First-principles data

| Formula | Symmetry | Theory | Atomic volume [Å³ per atom] |
|---|---|---|---|
| TmAlO3 | Pnma | GGA-PBE | 10 |
| rhombohedral AlCoO3 | #155 | r²SCAN | 8 |